Within HSE06 hybrid DFT, AgAlTeSe (space group Pm, no. 6) (remark: doubtful: it includes the strain energy of another functional's geometry) is found to have a ΔH_mix relative to AgAlTe₂ (Pmn21) and AgAlSe₂ (Pmn21) of 16.32 meV atom⁻¹.